Relaxed structures from a DFT study of interstitial H near the interface of SiO2 on Si(001)

They can include metastable forms and reference structures, such as a clean host or a free molecule. Learned potentials proposed many of the starting structures, and made any amorphous part.

A periodic cell (H7O86Si166, charge -1), relaxed in r2SCAN:
259
Lattice="12.1738 0 0 0 12.1738 0 -0.3008 0.1299 29.8115" pbc="T T T"
O 0.969 8.338 0.003
O 5.978 6.079 0.103
Si 9.361 11.262 0.115
O 3.823 1.407 0.207
Si 2.468 8.959 0.393
Si 2.273 0.937 0.534
O 10.419 10.099 0.476
Si 4.489 5.562 0.64
Si 11.731 7.69 0.634
Si 7.117 10.577 0.63
Si 5.304 1.943 0.687
Si 11.914 3.922 0.729
Si 7.468 6.62 0.672
Si 9.566 3.294 0.893
O 9.883 0.31 1.025
Si 2.33 10.994 1.673
Si 3.522 7.352 1.821
Si 6.12 0.097 1.919
Si 1.121 2.445 1.944
Si 7.208 8.597 1.929
Si 10.91 9.445 1.923
Si 8.416 4.972 2.039
Si 12.104 5.88 1.983
Si 4.828 3.748 2.071
Si 9.665 1.409 2.223
Si 4.177 11.577 3.143
Si 5.327 8.023 3.239
Si 0.518 10.433 3.159
Si 2.921 3.153 3.314
Si 1.766 6.656 3.258
Si 9.04 9.108 3.331
Si 7.805 0.706 3.436
Si 11.586 1.799 3.45
Si 6.644 4.297 3.416
Si 10.249 5.569 3.388
Si 1.122 8.565 4.542
Si 3.542 1.233 4.563
Si 5.99 6.194 4.645
Si 4.751 9.819 4.627
Si 10.874 3.693 4.696
Si 2.362 4.931 4.721
Si 8.438 10.976 4.671
Si 12.123 12.124 4.722
Si 7.201 2.495 4.794
Si 9.649 7.358 4.761
Si 1.774 0.624 6.02
Si 5.326 1.849 6.025
Si 0.517 4.323 6.049
Si 4.196 5.544 6.041
Si 11.518 7.989 6.02
Si 2.926 9.173 5.972
Si 6.589 10.384 6.014
Si 10.256 11.574 6.05
Si 9.061 3.088 6.083
Si 7.797 6.753 6.063
Si 5.976 0.035 7.384
Si 9.66 1.245 7.405
Si 1.133 2.47 7.371
Si 4.766 3.692 7.386
Si 8.421 4.919 7.418
Si 12.092 6.153 7.393
Si 3.557 7.369 7.379
Si 7.197 8.576 7.415
Si 10.871 9.773 7.422
Si 2.347 10.98 7.384
Si 7.809 0.655 8.742
Si 2.944 3.097 8.744
Si 11.485 1.874 8.751
Si 6.589 4.288 8.762
Si 10.26 5.541 8.754
Si 1.741 6.745 8.75
Si 5.377 7.953 8.769
Si 9.034 9.164 8.779
Si 0.52 10.411 8.766
Si 4.159 11.591 8.753
Si -0.087 0.07 10.128
Si 3.541 1.263 10.098
Si 7.212 2.475 10.123
Si 10.885 3.711 10.113
Si 2.355 4.918 10.114
Si 5.972 6.108 10.137
Si 9.624 7.323 10.143
Si 1.108 8.563 10.103
Si 4.768 9.78 10.117
Si 8.426 11.017 10.111
Si 1.729 0.684 11.498
Si 5.362 1.87 11.458
Si 9.046 3.117 11.468
Si 0.553 4.299 11.482
Si 4.149 5.516 11.523
Si 7.799 6.694 11.514
Si 11.463 7.939 11.472
Si 2.933 9.155 11.45
Si 6.592 10.41 11.459
Si 10.248 11.647 11.474
Si 5.973 0.062 12.821
Si 9.675 1.326 12.839
Si -0.055 6.114 12.831
Si 7.167 8.567 12.792
Si 10.818 9.781 12.784
Si 2.313 10.978 12.778
Si 1.163 2.509 12.91
Si 4.76 3.663 12.866
Si 8.428 4.875 12.92
Si 3.512 7.365 12.863
Si 7.806 0.76 14.145
Si 8.969 9.2 14.127
Si 0.488 10.338 14.109
Si 4.125 11.57 14.138
Si 11.478 1.959 14.25
Si 10.334 5.5 14.204
Si 5.355 7.997 14.176
Si 3.002 3.06 14.329
Si 6.548 4.244 14.268
Si 1.721 6.718 14.265
Si 9.704 7.395 15.429
Si 8.353 11.085 15.426
Si -0.111 12.186 15.413
Si 5.96 6.176 15.493
Si 3.573 1.123 15.627
Si 1.032 8.553 15.581
Si 4.752 9.802 15.566
Si 7.118 2.403 15.717
Si 10.922 3.756 15.721
Si 2.42 4.933 15.667
Si 7.935 6.572 16.654
Si 10.273 11.447 16.704
Si 1.76 0.135 16.807
Si 2.804 9.376 16.846
Si 6.435 10.942 16.78
Si 8.844 3.528 16.888
Si 11.232 8.429 16.899
Si 5.525 1.067 16.993
Si 4.275 5.598 17.005
Si 0.608 4.512 17.097
O 8.239 5.04 17.146
O 10.731 9.959 17.177
O 2.296 10.852 17.339
H 4.765 4.375 17.712
O 0.375 5.961 17.73
H 10.026 0.134 17.892
O 7.842 7.622 17.899
O 1.26 0.843 18.182
O 3.067 8.459 18.191
O 6.906 10.169 18.165
O 1.064 3.442 18.261
O 9.055 2.957 18.414
O 11.212 7.864 18.394
Si 4.138 7.313 18.646
O 10.583 5.009 18.671
Si 7.03 8.678 18.801
O 5.532 8.098 18.933
Si 1.589 2.153 19.059
Si 11.473 6.391 19.109
Si 4.619 1.369 19.204
O 3.207 2.207 19.268
Si 9.667 4.006 19.515
O 4.353 12.03 19.782
O 3.772 6.695 20.123
O 5.655 2.13 20.198
O 0.605 6.375 20.158
H 10.463 6.674 20.198
O 7.808 8.798 20.205
O 8.469 4.7 20.343
O 0.79 1.971 20.46
O 10.62 3.234 20.538
H 2.213 10.943 20.617
O 6.123 5.722 20.78
Si 3.539 11.376 21.046
O 8.049 1.426 21.065
H 2.546 7.93 21.116
O 8.723 11.1 21.134
O 10.653 0.744 21.198
Si 11.537 2.116 21.203
Si 4.754 6.342 21.38
Si 6.616 2.03 21.496
Si 7.36 4.943 21.466
Si 8.182 9.632 21.534
Si 9.138 0.384 21.659
Si 0.704 6.892 21.666
O 4.354 10.12 21.66
O 1.973 7.883 21.887
O 6.841 3.524 22.072
O 3.41 0.34 22.197
O 5.113 7.682 22.201
O 11.586 7.709 22.177
O 4.064 5.223 22.321
O 9.325 8.96 22.428
O 6.834 9.73 22.417
O 5.917 1.103 22.647
O 0.832 5.581 22.631
Si 5.311 9.232 22.6
O 11.799 2.599 22.729
O 7.861 5.849 22.72
Si 4.385 1.138 23.202
O 3.927 2.681 23.177
O 10.026 4.557 23.205
Si 10.512 8.23 23.218
O 9.024 0.499 23.276
Si 3.921 4.23 23.586
Si 9.022 5.659 23.83
Si 11.037 3.479 23.85
O 9.831 7.03 24.088
Si 1.11 5.267 24.173
O 4.998 9.418 24.192
O 2.519 4.511 24.328
O 11.28 9.211 24.267
O 11.299 0.213 24.478
Si 9.85 0.918 24.589
O 4.271 0.45 24.677
O 10.107 2.504 24.747
O -0.037 4.262 24.745
O 5.093 4.499 24.685
O 1.126 6.642 25.017
O 1.707 11.993 24.962
O 4.825 7.042 25.134
O 8.422 5.141 25.24
Si 5.45 8.498 25.45
O 7.077 8.494 25.612
Si 0.233 12.156 25.615
Si 3.104 12.275 25.746
O 9.059 0.443 25.896
Si 4.979 5.609 25.858
Si 11.19 9.395 25.871
O 9.601 9.435 26.165
O -0.224 10.764 26.347
Si 1.13 7.369 26.454
O 2.276 8.515 26.47
O 0.33 1.329 26.557
O 11.884 8.138 26.647
Si 8.073 9.268 26.638
O 2.929 1.391 26.724
Si 7.787 5.085 26.715
O 6.315 5.748 26.746
O 3.327 11.002 26.714
O 3.721 5.24 26.785
O 7.449 10.755 26.831
O 4.829 8.966 26.878
O 7.498 3.56 27.165
Si 3.33 9.473 27.234
Si 8.272 12.102 27.183
Si 1.576 1.932 27.445
O 1.772 3.551 27.609
O 1.413 6.211 27.576
O 8.76 5.885 27.746
O 7.263 1.047 27.751
Si 2.5 5.008 27.804
O 8.143 8.472 28.044
Si 7.293 2.532 28.387
O 9.318 11.75 28.366
Si 8.74 7.152 28.789
O 3.012 9.381 28.824
O 1.284 1.219 28.875
H -0.159 4.292 29.131
O 5.898 2.638 29.227
H 6.029 10.495 29.198
O 8.563 2.8 29.347
O 3.161 5.158 29.281
O 10.268 7.436 29.323

A periodic cell (H7O86Si166, net moment 1 μB), relaxed in r2SCAN:
259
Lattice="12.1738 0 0 0 12.1738 0 -0.3008 0.1299 29.8115" pbc="T T T"
O 0.974 8.323 0.01
O 5.983 6.066 0.111
Si 9.367 11.246 0.123
O 3.819 1.385 0.223
Si 2.47 8.946 0.412
Si 2.268 0.921 0.55
O 10.426 10.085 0.488
Si 4.494 5.547 0.646
Si 11.735 7.673 0.64
Si 7.122 10.562 0.64
Si 5.297 1.919 0.709
Si 11.915 3.906 0.741
Si 7.47 6.613 0.681
Si 9.568 3.28 0.903
O 9.887 0.301 1.024
Si 2.331 10.978 1.69
Si 3.526 7.335 1.831
Si 6.122 0.076 1.935
Si 7.212 8.585 1.942
Si 10.915 9.427 1.933
Si 1.122 2.431 1.959
Si 8.422 4.962 2.046
Si 12.109 5.865 1.992
Si 4.829 3.733 2.081
Si 9.669 1.391 2.229
Si 5.332 8.004 3.25
Si 0.522 10.414 3.173
Si 4.181 11.557 3.157
Si 2.926 3.137 3.326
Si 1.773 6.638 3.268
Si 9.047 9.091 3.341
Si 7.812 0.686 3.445
Si 6.65 4.281 3.422
Si 10.255 5.553 3.398
Si 11.588 1.781 3.461
Si 3.552 1.217 4.574
Si 1.131 8.547 4.552
Si 4.757 9.799 4.638
Si 10.882 3.677 4.707
Si 2.371 4.915 4.732
Si 5.998 6.175 4.654
Si 8.448 10.959 4.681
Si -0.041 12.107 4.733
Si 7.211 2.478 4.801
Si 9.658 7.341 4.772
Si 1.787 0.606 6.03
Si 5.337 1.831 6.034
Si 11.529 7.969 6.03
Si 2.935 9.153 5.984
Si 6.599 10.364 6.021
Si 9.069 3.072 6.093
Si 0.528 4.304 6.058
Si 4.206 5.525 6.052
Si 7.805 6.735 6.072
Si 10.268 11.555 6.059
Si 9.675 1.228 7.41
Si 1.15 2.453 7.38
Si 4.78 3.672 7.396
Si 8.43 4.903 7.429
Si -0.067 6.134 7.402
Si 3.57 7.351 7.391
Si 7.208 8.558 7.423
Si 10.886 9.754 7.43
Si 2.363 10.962 7.395
Si 5.986 12.187 7.389
Si 7.824 0.631 8.739
Si 11.502 1.856 8.756
Si 2.962 3.072 8.756
Si 6.599 4.276 8.776
Si 10.277 5.52 8.759
Si 1.757 6.724 8.762
Si 5.389 7.94 8.781
Si 9.049 9.142 8.784
Si 0.536 10.391 8.773
Si 4.175 11.568 8.766
Si -0.068 0.053 10.131
Si 3.561 1.239 10.113
Si 7.231 2.451 10.116
Si 10.904 3.692 10.118
Si 2.378 4.896 10.124
Si 9.646 7.302 10.146
Si 1.128 8.546 10.111
Si 4.785 9.761 10.14
Si 8.441 10.996 10.11
Si 5.981 6.101 10.154
Si 1.746 0.652 11.51
Si 5.393 1.851 11.459
Si 9.064 3.083 11.461
Si 0.577 4.274 11.487
Si 4.157 5.51 11.548
Si 7.824 6.676 11.516
Si 11.485 7.921 11.477
Si 2.945 9.137 11.472
Si 6.619 10.393 11.474
Si 10.265 11.625 11.466
Si 9.686 1.293 12.835
Si -0.024 6.095 12.83
Si 7.21 8.545 12.801
Si 10.841 9.769 12.779
Si 2.324 10.951 12.809
Si 6.002 12.225 12.832
Si 1.187 2.482 12.913
Si 4.806 3.65 12.861
Si 8.436 4.84 12.902
Si 3.507 7.357 12.906
Si 9.022 9.193 14.146
Si 0.483 10.316 14.14
Si 4.151 11.56 14.14
Si 7.833 0.738 14.17
Si 11.499 1.895 14.237
Si 10.35 5.467 14.162
Si 5.394 7.974 14.17
Si 3.05 3.037 14.3
Si 6.585 4.225 14.287
Si 1.698 6.72 14.33
Si 9.761 7.359 15.372
Si 6.028 6.176 15.5
Si 4.81 9.784 15.538
Si 8.382 11.062 15.453
Si -0.101 12.148 15.457
Si 3.611 1.128 15.624
Si 2.514 4.909 15.642
Si 10.931 3.707 15.656
Si 0.957 8.569 15.671
Si 7.155 2.388 15.751
Si 8.019 6.597 16.667
Si 1.812 0.13 16.802
Si 2.868 9.367 16.793
Si 6.455 10.928 16.796
Si 10.247 11.515 16.773
Si 8.89 3.54 16.898
Si 5.546 1.052 17.014
Si 0.679 4.351 16.962
Si 4.348 5.584 17.027
O 8.304 5.056 17.141
O 2.44 10.87 17.286
O 10.609 10.072 17.47
O 0.358 5.812 17.619
H 4.828 4.357 17.733
Si 11.837 9.036 17.691
H 9.965 0.355 17.828
O 7.873 7.625 17.92
O 3.113 8.442 18.147
O 1.29 0.776 18.206
O 1.033 3.372 18.226
O 6.902 10.159 18.192
O 9.19 3.061 18.439
O 11.174 7.81 18.517
H 0.643 9.677 18.591
Si 4.172 7.312 18.659
Si 7.058 8.674 18.828
Si 11.64 6.315 18.867
O 10.328 5.408 18.988
O 5.567 8.072 18.991
Si 1.59 2.106 19.062
Si 4.612 1.358 19.216
O 3.202 2.208 19.257
Si 9.634 4.096 19.613
O 4.333 12.033 19.817
O 3.717 6.728 20.134
O 5.633 2.143 20.204
O 0.371 6.264 20.191
O 7.86 8.807 20.221
O 0.787 1.968 20.464
O 10.739 3.377 20.508
O 8.374 4.597 20.461
H 2.139 11.004 20.58
O 6.058 5.713 20.814
O 8.01 1.484 21.102
H 2.404 7.887 21.061
O 8.704 11.149 21.13
Si 3.464 11.393 21.056
O 10.598 0.847 21.167
Si 11.538 2.178 21.203
Si 4.693 6.356 21.399
Si 6.552 2.028 21.53
Si 8.128 9.696 21.545
Si 7.251 4.913 21.552
Si 9.107 0.435 21.667
Si 0.522 6.909 21.661
O 1.704 8.007 21.713
O 4.214 10.105 21.686
O 11.317 7.638 22.065
O 3.336 0.351 22.212
O 6.706 3.512 22.16
O 5.05 7.699 22.213
O 3.98 5.243 22.327
O 6.725 9.807 22.328
O 9.209 9.048 22.536
O 5.857 1.058 22.638
Si 5.233 9.258 22.598
O 11.781 2.647 22.732
O 0.776 5.659 22.655
O 7.772 5.837 22.777
Si 4.332 1.13 23.212
O 3.901 2.681 23.171
O 9.97 4.572 23.204
Si 10.396 8.232 23.236
O 9.016 0.514 23.283
Si 3.869 4.228 23.585
Si 10.996 3.506 23.859
Si 8.954 5.647 23.868
O 9.734 7.036 24.116
Si 1.072 5.294 24.192
O 11.299 9.138 24.238
O 4.98 9.43 24.198
O 2.451 4.485 24.303
O 11.293 0.233 24.471
Si 9.841 0.927 24.601
O 4.244 0.448 24.686
O 10.084 2.517 24.749
O 5.041 4.513 24.675
O -0.1 4.315 24.753
O 1.14 6.657 25.041
O 1.695 11.991 24.968
O 4.802 7.051 25.135
O 8.39 5.1 25.272
Si 5.434 8.504 25.454
O 7.061 8.489 25.605
Si 0.219 12.155 25.615
Si 11.183 9.373 25.846
Si 3.086 12.273 25.764
O 9.062 0.443 25.908
Si 4.944 5.616 25.858
O 9.588 9.422 26.1
O -0.243 10.748 26.311
Si 1.12 7.37 26.489
O 2.263 8.517 26.507
O 0.313 1.315 26.573
Si 8.072 9.258 26.622
O 2.911 1.391 26.735
Si 7.748 5.066 26.747
O 6.28 5.738 26.748
O 11.866 8.13 26.651
O 3.31 11.001 26.733
O 3.675 5.247 26.769
O 7.454 10.744 26.822
O 4.821 8.972 26.883
O 7.457 3.545 27.192
Si 8.275 12.088 27.193
Si 3.325 9.475 27.26
Si 1.559 1.924 27.463
O 1.751 3.545 27.621
O 1.387 6.204 27.603
O 7.266 1.027 27.769
Si 2.48 5.002 27.818
O 8.731 5.867 27.763
O 8.17 8.463 28.025
Si 7.285 2.509 28.412
O 9.324 11.722 28.369
Si 8.741 7.145 28.795
O 3.022 9.379 28.849
O 1.275 1.207 28.891
H -0.159 4.276 29.144
H 6.034 10.476 29.208
O 5.893 2.609 29.252
O 3.167 5.148 29.28
O 10.271 7.417 29.327
O 8.563 2.789 29.356

A periodic cell (H7O86Si166, charge +1), relaxed in r2SCAN:
259
Lattice="12.1738 0 0 0 12.1738 0 -0.3008 0.1299 29.8115" pbc="T T T"
O 0.975 8.324 0.012
O 5.983 6.067 0.112
Si 9.372 11.246 0.121
O 3.821 1.386 0.226
Si 2.47 8.947 0.411
Si 2.27 0.922 0.547
O 10.428 10.083 0.488
Si 4.494 5.549 0.642
Si 11.736 7.673 0.636
Si 7.126 10.564 0.637
Si 5.299 1.921 0.707
Si 11.918 3.907 0.739
Si 7.472 6.614 0.677
Si 9.571 3.28 0.9
O 9.894 0.297 1.029
Si 2.333 10.98 1.69
Si 3.529 7.338 1.831
Si 6.125 0.077 1.932
Si 7.215 8.586 1.939
Si 10.918 9.427 1.931
Si 1.125 2.433 1.959
Si 8.425 4.963 2.043
Si 12.112 5.866 1.992
Si 4.83 3.735 2.079
Si 9.673 1.392 2.228
Si 5.336 8.006 3.247
Si 0.525 10.416 3.171
Si 4.185 11.559 3.153
Si 2.929 3.139 3.324
Si 1.776 6.639 3.266
Si 9.049 9.091 3.339
Si 7.815 0.687 3.442
Si 6.653 4.282 3.417
Si 10.258 5.553 3.394
Si 11.593 1.783 3.46
Si 1.136 8.549 4.55
Si 3.558 1.218 4.571
Si 6.002 6.177 4.65
Si 4.763 9.803 4.636
Si 10.886 3.68 4.704
Si 2.375 4.917 4.731
Si 8.453 10.961 4.678
Si -0.036 12.108 4.732
Si 7.215 2.48 4.796
Si 9.661 7.343 4.768
Si 1.793 0.607 6.028
Si 5.343 1.832 6.03
Si 4.213 5.526 6.048
Si 11.533 7.971 6.025
Si 2.941 9.155 5.98
Si 6.605 10.367 6.019
Si 9.073 3.074 6.088
Si 0.533 4.306 6.054
Si 7.809 6.735 6.067
Si 10.272 11.557 6.055
Si 9.68 1.231 7.406
Si 1.155 2.455 7.375
Si 4.786 3.673 7.392
Si 8.435 4.905 7.422
Si -0.062 6.136 7.396
Si 3.576 7.353 7.385
Si 7.212 8.559 7.418
Si 10.89 9.756 7.425
Si 2.371 10.962 7.393
Si 5.993 12.193 7.389
Si 7.831 0.638 8.738
Si 11.508 1.857 8.749
Si 2.969 3.071 8.751
Si 6.608 4.277 8.772
Si 10.283 5.52 8.752
Si 1.764 6.723 8.756
Si 5.395 7.942 8.778
Si 9.052 9.144 8.776
Si 0.54 10.392 8.767
Si 4.183 11.57 8.765
Si -0.061 0.056 10.123
Si 3.566 1.24 10.11
Si 7.237 2.459 10.12
Si 10.913 3.694 10.111
Si 2.385 4.895 10.116
Si 5.983 6.099 10.146
Si 9.652 7.303 10.134
Si 1.136 8.546 10.101
Si 4.791 9.758 10.139
Si 8.445 10.999 10.102
Si 1.749 0.654 11.505
Si 5.397 1.851 11.456
Si 9.082 3.088 11.463
Si 0.588 4.267 11.478
Si 4.166 5.505 11.543
Si 7.833 6.677 11.509
Si 11.489 7.921 11.466
Si 2.948 9.137 11.47
Si 6.628 10.401 11.474
Si 10.266 11.636 11.453
Si 9.691 1.295 12.836
Si -0.007 6.095 12.809
Si 7.203 8.536 12.792
Si 10.853 9.779 12.752
Si 2.324 10.953 12.803
Si 6.001 12.226 12.833
Si 1.193 2.48 12.912
Si 4.808 3.646 12.859
Si 8.43 4.851 12.903
Si 3.515 7.352 12.893
Si 9.034 9.233 14.133
Si 0.477 10.325 14.135
Si 4.145 11.559 14.139
Si 7.83 0.744 14.165
Si 11.503 1.895 14.236
Si 10.391 5.451 14.167
Si 5.394 7.974 14.175
Si 3.056 3.029 14.303
Si 6.591 4.215 14.293
Si 1.712 6.704 14.323
Si 9.674 7.339 15.292
Si 6.022 6.166 15.488
Si 4.783 9.778 15.537
Si 8.357 11.071 15.458
Si -0.114 12.15 15.461
Si 3.604 1.118 15.63
Si 2.523 4.899 15.646
Si 0.911 8.543 15.633
Si 10.935 3.693 15.675
Si 7.15 2.379 15.758
Si 8.005 6.587 16.702
Si 1.798 0.125 16.809
Si 2.831 9.347 16.795
Si 6.429 10.924 16.806
Si 10.232 11.513 16.775
Si 8.883 3.525 16.91
Si 5.534 1.049 17.026
Si 0.688 4.346 16.976
Si 4.356 5.577 17.04
O 8.3 5.048 17.142
O 2.401 10.847 17.278
O 10.594 10.054 17.44
O 0.363 5.81 17.618
H 4.845 4.347 17.733
Si 11.802 9.006 17.681
H 9.952 0.334 17.845
O 7.864 7.62 17.938
O 3.083 8.415 18.133
O 1.288 0.771 18.213
O 1.035 3.365 18.235
O 6.905 10.158 18.188
O 9.172 3.043 18.447
O 11.12 7.774 18.473
H 0.626 9.625 18.575
Si 4.16 7.307 18.667
Si 7.046 8.679 18.843
Si 11.627 6.298 18.865
O 10.331 5.37 18.966
O 5.548 8.089 18.973
Si 1.588 2.098 19.077
Si 4.607 1.35 19.233
O 3.201 2.205 19.26
Si 9.629 4.076 19.623
O 4.321 12.022 19.815
O 3.713 6.727 20.137
O 5.636 2.134 20.206
O 0.352 6.286 20.186
O 7.844 8.809 20.232
O 0.786 1.958 20.473
O 10.738 3.359 20.507
O 8.372 4.601 20.457
H 2.127 11.009 20.586
O 6.058 5.718 20.808
O 8.013 1.487 21.106
H 2.402 7.9 21.076
O 8.695 11.149 21.132
Si 3.453 11.389 21.064
O 10.598 0.836 21.174
Si 11.536 2.166 21.216
Si 4.693 6.354 21.406
Si 6.554 2.027 21.538
Si 7.249 4.917 21.552
Si 8.115 9.701 21.56
Si 9.104 0.433 21.676
Si 0.508 6.927 21.663
O 1.682 8.033 21.702
O 4.197 10.097 21.688
O 11.299 7.65 22.058
O 3.337 0.354 22.21
O 6.703 3.515 22.155
O 5.047 7.7 22.211
O 3.981 5.239 22.325
O 6.708 9.819 22.33
O 9.192 9.049 22.548
O 5.857 1.058 22.642
Si 5.221 9.259 22.605
O 11.778 2.647 22.738
O 0.773 5.675 22.65
O 7.77 5.842 22.773
Si 4.331 1.131 23.218
O 3.898 2.681 23.17
O 9.963 4.57 23.198
Si 10.387 8.237 23.243
O 9.011 0.513 23.29
Si 3.865 4.227 23.589
Si 10.989 3.51 23.862
Si 8.951 5.646 23.867
O 9.733 7.034 24.117
Si 1.067 5.303 24.189
O 11.295 9.141 24.238
O 4.97 9.429 24.203
O 2.442 4.488 24.295
O 11.29 0.237 24.473
Si 9.838 0.929 24.607
O 4.241 0.447 24.688
O -0.107 4.327 24.748
O 5.035 4.512 24.676
O 10.079 2.52 24.752
O 1.14 6.664 25.039
O 1.692 11.993 24.97
O 4.802 7.05 25.136
O 8.384 5.099 25.268
Si 5.43 8.503 25.459
O 7.058 8.492 25.605
Si 0.216 12.157 25.617
Si 11.18 9.376 25.848
Si 3.082 12.274 25.768
O 9.057 0.447 25.912
Si 4.941 5.615 25.861
O 9.585 9.425 26.099
O -0.247 10.75 26.312
Si 1.117 7.374 26.489
O 2.259 8.521 26.511
O 0.31 1.318 26.575
Si 8.07 9.26 26.622
O 2.908 1.394 26.737
Si 7.747 5.064 26.746
O 11.862 8.132 26.651
O 3.309 11.004 26.736
O 3.671 5.248 26.769
O 6.277 5.734 26.752
O 7.451 10.745 26.827
O 4.818 8.971 26.888
O 7.46 3.542 27.19
Si 8.272 12.088 27.197
Si 3.323 9.478 27.261
Si 1.556 1.927 27.463
O 1.747 3.548 27.624
O 1.383 6.207 27.602
O 7.263 1.024 27.778
Si 2.475 5.004 27.817
O 8.731 5.866 27.76
O 8.17 8.463 28.025
Si 7.286 2.51 28.412
O 9.326 11.724 28.37
Si 8.742 7.144 28.79
O 1.274 1.21 28.893
O 3.024 9.383 28.853
H -0.152 4.276 29.143
H 6.036 10.477 29.207
O 5.895 2.616 29.254
O 3.164 5.152 29.282
O 10.271 7.415 29.328
O 8.564 2.789 29.358
